{"formula": "gas-phase reaction MoOF4 + Si(OH)3(Si(OH)3) → MoO(Si(OH)3)F3 + SiF(OH)3", "case": "second reactant: a molecular model of an oxygen vacancy, which is an Si-Si bond; surface modeled: silica", "xc": "PBE0-D3(BJ)//ωB97X-D3(BJ)", "remark": "not checked against measurements", "reaction enthalpy at 298 K [kJ/mol]": -78.8}
{"formula": "gas-phase reaction TaF4(OEt) → TaF4(OH) + C2H4", "xc": "CCSD(T)//PBE0-D3(BJ)", "remark": "not checked against measurements", "reaction enthalpy at 298 K [kJ/mol]": 71.0}